DFT results

GGA-PBEsol predicts that La4Ga3Si5 (space group Cm) (remark: without LO-TO splitting) has a highest Γ-point phonon frequency of 403 cm-1.

r²SCAN predicts that Y2Cu2Ga (space group #65) (remark: without LO-TO splitting) has a highest Γ-point phonon frequency of 206 cm-1.

CHGNet 0.3.0 (machine-learned potential) predicts that ZrNbSi2O7 (space group #5) (remark: without LO-TO splitting) has a highest Γ-point phonon frequency of 1039 cm-1.

GGA-PBEsol gives Mg9InAl2 (space group #123) (remark: without LO-TO splitting) a highest Γ-point phonon frequency of 262 cm-1.

r²SCAN gives In2Sb (space group #194) (at the lattice parameters of In2Bi) (remark: without LO-TO splitting) a highest Γ-point phonon frequency of 97 cm-1.

GGA-PBEsol gives Sc6O (space group P-31m) (at 1.5 GPa) (remark: without LO-TO splitting) a highest Γ-point phonon frequency of 389 cm-1.

r²SCAN predicts that Cd2ZnSeTe2 (space group #44) (remark: without LO-TO splitting) has a highest Γ-point phonon frequency of 183 cm-1.

GGA-PBEsol gives Cs3RbAu2As2 (space group #6) (at the lattice parameters of Cs3RbAu2Sb2) (remark: without LO-TO splitting) a highest Γ-point phonon frequency of 194 cm-1.

SevenNet-0 (machine-learned potential) gives Y3Ru2Ni (space group P4/mmm) (-1% biaxial strain in the (110) plane) (remark: without LO-TO splitting) a highest Γ-point phonon frequency of 192 cm-1.

PET-OMat-S (machine-learned potential) gives Cu2Al3 (space group I4/mmm) (remark: without LO-TO splitting) a highest Γ-point phonon frequency of 269 cm-1.

r²SCAN gives PdP2O6 (space group #53) (+1.5% strain applied along the [100] axis) (remark: without LO-TO splitting) a highest Γ-point phonon frequency of 1193 cm-1.

GGA-PBEsol gives Ti2Ru3Al (space group #123) (+2.4% (001) biaxial strain) (remark: without LO-TO splitting) a highest Γ-point phonon frequency of 372 cm-1.

EAM (force field) gives AuCu4 (space group #87) (remark: without LO-TO splitting) a highest Γ-point phonon frequency of 221 cm-1.

rVV10 gives Lu2PbI2 (space group #166) (remark: without LO-TO splitting) a highest Γ-point phonon frequency of 132 cm-1.

r²SCAN predicts that ordered Mg0.2Hg0.8Te (space group #160) (remark: without LO-TO splitting) has a highest Γ-point phonon frequency of 253 cm-1.

GGA-PBEsol gives Zr2TaRh (space group #123) (remark: without LO-TO splitting) a highest Γ-point phonon frequency of 212 cm-1.